Task: estimate the r2SCAN result for Ti2Co3Al3 in P4mm.
Answer: lattice constant a 3.769 Å, lattice constant c 7.396 Å, density 5.588 g/cm³ and mean distance to the nearest neighbour 2.511 Å